Computed values

According to vdW-DF, the Mg-Hf-Zn compound Mg2HfZn6 (P6/mmm) has a density of states within about 0.2 eV of the Fermi energy of 0.439 states/eV per atom. According to r²SCAN, La2CuC (lanthanum copper carbide) (Immm) has a density of states within about 0.2 eV of the Fermi energy of 0.711 states/eV per atom, a mean Fermi speed of 3.320 10⁵ m/s, a direction-averaged Drude plasma frequency of 3.349 eV and a (ρλ)_avg over directions of 18.93 10⁻¹⁶ Ω m². According to TASK, TaW2N3 (Cm) has a density of states within about 0.2 eV of the Fermi energy of 0.403 states/eV per atom. According to r²SCAN, Co2ZrGe2 (cobalt zirconium germanide) (I4/mmm) ((110) biaxial strain, ε = +1.6%) has a density of states within about 0.2 eV of the Fermi energy of 0.535 states/eV per atom, a total energy per atom referenced to zero strain of 7.908 meV atom⁻¹ and a direction-averaged in-plane stress σip (positive for tension) of 5.311 GPa. At the HSE06 level, the Sr-Ag-Au compound SrAg2Au (R3m) shows a density of states within about 0.2 eV of the Fermi energy of 0.293 states/eV per atom and a mean Fermi speed of 8.990 10⁵ m/s. At the r²SCAN level, the Ir-Pd-Cu-Ga compound IrPdCuGa (F-43m) (pressure: 2.5 GPa) shows a density of states within about 0.2 eV of the Fermi energy of 0.333 states/eV per atom and a mean Fermi speed of 5.947 10⁵ m/s. According to TPSS, L12 Ni3Pd (Pm-3m) has a density of states within about 0.2 eV of the Fermi energy of 1.515 states/eV per atom, a mean Fermi speed of 2.644 10⁵ m/s, a near-EF spin polarization of -77.74 % and a maximum atom-resolved spin moment of 0.729 μ_B. At the GGA-PBEsol level, β-AlCo shows a density of states within about 0.2 eV of the Fermi energy of 0.481 states/eV per atom and a mean Fermi speed of 3.087 10⁵ m/s. According to PBEsol+SOC, Mn2CoGa (F-43m) (+3.6% biaxial strain in the (001) plane) has a density of states within about 0.2 eV of the Fermi energy of 0.983 states/eV per atom, a maximum atom-resolved spin moment of 3.109 μ_B and a largest absolute orbital contribution to an atom's magnetic moment of 0.058 μ_B. According to HSE06, ZrTiNiSi3 (Amm2) has a density of states within about 0.2 eV of the Fermi energy of 0.502 states/eV per atom. According to vdW-DF-cx, the Zr-Au-Ag compound Zr2AuAg (Pmm2) (same cell size and shape as Zr2AuZn) has a density of states within about 0.2 eV of the Fermi energy of 1.076 states/eV per atom and a mean Fermi speed of 3.175 10⁵ m/s. At the HSE06 level, the Y-Ni-Au compound Y3Ni2Au (P4/mmm) (same cell size and shape as Y3Ni2Cu) shows a density of states within about 0.2 eV of the Fermi energy of 0.523 states/eV per atom. At the GGA-PBEsol level, TiVInC (P63mc) shows a density of states within about 0.2 eV of the Fermi energy of 0.610 states/eV per atom, a Hill-averaged shear modulus GH of 95.30 GPa, an aggregate Young's modulus Y (VRH) of 233.4 GPa, a C11 of 254.0 GPa, a C12 of 49.56 GPa and a C13 of 102.8 GPa. According to r2SCAN+rVV10, AlNTi2 MAX phase (sheared by +3.38% between the [0001] and [11-20] axes) has a density of states within about 0.2 eV of the Fermi energy of 0.442 states/eV per atom, a total energy per atom referenced to zero strain of 6.606 meV atom⁻¹ and a tangential stress of 4.800 GPa. According to r2SCAN+D3(BJ)-ATM, CaCu4P2 (calcium copper phosphide) (R-3m) has a density of states within about 0.2 eV of the Fermi energy of 0.186 states/eV per atom. At the optB88-vdW level, Rh2Ge (P-62m) (on the lattice of Pd2Ge) shows a density of states within about 0.2 eV of the Fermi energy of 1.161 states/eV per atom.